At the DFT (PBEsol) level, the V<sub>Bi</sub><sup>0</sup> defect (site 3 of 3) in Ca<sub>2</sub>Mg<sub>4</sub>AsBi<sub>3</sub> (P3m1, No. 156) (30-atom host supercell, chemical potentials taken from the elemental phases) shows an E<sub>f</sub> of 2.67 eV.
According to rev-vdW-DF2, the Pd<sub>i</sub><sup>0</sup> defect in PdPtTe<sub>2</sub> (R3m, No. 160) (28-atom host supercell, chemical potentials taken from the elemental phases) has an E<sub>f</sub> of 0.00 eV.
At the r2SCAN meta-GGA level, Nb<sub>2</sub>VSn (Ama2, No. 40) shows a N(E) within ~0.2 eV of E<sub>F</sub> of 1.277 states/eV per atom.
At the r2SCAN meta-GGA level, Ge<sub>2</sub>AlSi<sub>13</sub> (P1, No. 1) (close dopant pair) shows a cell parameter a of 8.669 Å, a unit-cell parameter b of 8.688 Å, a c lattice constant of 10.25 Å and a shortest Al–Al distance of 2.859 Å.
At the DFT (PBEsol) level, TiCrCN (11-20) (R3m, No. 160) (8.9 Å thick film) (remark: not the ground state) shows a N(E) within ~0.2 eV of E<sub>F</sub> of 0.560 states/eV per atom, an electron spin polarization in an energy window around E<sub>F</sub> of 32.43 % and a maximum local spin moment of 1.283 μ_B.
According to r2SCAN meta-GGA, zincblende gallium phosphide (110) (F-43m, No. 216) (11.7 Å thick film) has a γ<sub>surf</sub> of 0.90 J m-2. In experiments on it, the surface energy is 1.9 J/m² (zinc-blende, (110) face).
At the DFT (PBE) level, Ta<sub>2</sub>VC<sub>3</sub> (110) (I4/mmm, No. 139) (4.4 Å thick film) (remark: doubtful: the k-mesh, or the interpolation on it, may be too coarse) shows a N(E) within ~0.2 eV of E<sub>F</sub> of 0.449 states/eV per atom.
According to DFT (PBE), the V<sub>Fe</sub><sup>0</sup> defect in BaFe<sub>2</sub>Al<sub>9</sub> (P6/mmm, No. 191) (24-atom host supercell, chemical potentials taken from the elemental phases) (remark: doubtful: it includes the strain energy of another functional's geometry) has an E<sub>f</sub> of 1.45 eV.
According to DFT (PBEsol), a (11-20)-oriented slab of silver (~7 Å thick, outermost Ag replaced by Au) (remark: doubtful) has an E<sub>vac</sub> − E<sub>F</sub> of 4.99 eV.
According to TPSS, Zn<sub>4</sub>TeSe<sub>2</sub>O (P-42m, No. 111) has a ΔE<sub>f</sub> of -0.65 eV atom⁻¹.
At the r2SCAN+D4 level, θ-alumina (001) (16.4 Å thick film) shows an E<sub>vac</sub> − E<sub>CBM</sub> of 3.31 eV. As measured, Al2O3 (phase not stated) has an electron affinity of 1.35 eV.
At the rev-vdW-DF2 level, the Se<sub>Pt</sub><sup>0</sup> defect (next to 4 S and 2 Se) in Pt<sub>4</sub>S<sub>4</sub>Se<sub>3</sub>Te (P1, No. 1) (simulation box of 24 atoms) (remark: doubtful: the average over energy may be far from the value at the Fermi level itself, and can even change the other way) shows a N(E) within ~0.4 eV of E<sub>F</sub> of 0.255 states/eV per atom.
At the DFT (PBE) level, silver cobalt oxide (11-20) (R-3m, No. 166) (8.5 Å thick film) shows an E<sub>vac</sub> − E<sub>CBM</sub> of 4.39 eV.
According to r2SCAN meta-GGA, niobium phosphide (I4<sub>1</sub>md, No. 109) has a cell volume per atom of 16.0 Å^3/atom.
At the PBE+D3(BJ) level, Sb4S3Te2Se (Pm) shows a ΔE<sub>f</sub> of -0.24 eV atom⁻¹.
At the DFT (PBEsol) level, GeSi<sub>2</sub>C<sub>2</sub>Sn (Imm2, No. 44) shows a bulk modulus of 121 GPa.
At the DFT (PBEsol) level, W<sub>3</sub>Mo (Cmmm, No. 65) shows a computed bandgap of 0.00 eV.
According to PET-OMat-S (machine-learned potential), the V<sub>Al</sub><sup>0</sup> defect (site 1 of 2) in MgAl<sub>3</sub>B<sub>8</sub> (Pmmm, No. 47) (48-atom host supercell, chemical potentials taken from the elemental phases) has an E<sub>f</sub> of 0.48 eV.
According to DFT (PBE), a neutral Sb vacancy (next to 1 Al and 3 Ga) in In2GaAl2Sb5 (Cm) (30-atom cell) (remark: doubtful) has a net spin magnetization integrated over the cell of 0.103 μ_B and a maximum local spin moment of 0.010 μ_B.
At the r2SCAN meta-GGA level, HfTa<sub>2</sub>C<sub>3</sub> (Immm, No. 71) shows a N(E) within ~0.4 eV of E<sub>F</sub> of 0.257 states/eV per atom.
At the DFT (PBEsol) level, the P<sub>N</sub> defect in Al<sub>3</sub>InN<sub>4</sub> (P-43m, No. 215) (1 in every 16 substituted) shows a cell parameter a of 4.587 Å, an average bond length at the dopant site (4 nearest neighbors) of 2.268 Å and a ΔV<sub>atom</sub>/V<sub>atom</sub> of 4.144 %.
According to PET-MAD-S 1.6 (machine-learned potential), Ti<sub>3</sub>MoSi<sub>2</sub>C<sub>6</sub> (100) (C2, No. 5) (9.7 Å thick film) has a γ<sub>surf</sub> of 1.79 J m-2.
At the r2SCAN meta-GGA level, HfTiN<sub>2</sub> (010) (C2/m, No. 12) (9.3 Å thick film) shows a N(E) within ~0.2 eV of E<sub>F</sub> of 0.386 states/eV per atom.
According to DFT (PBE), a nanosheet of 2H-tungsten ditelluride (layer count 1) has an E<sub>vac</sub> − E<sub>CBM</sub> of 3.48 eV.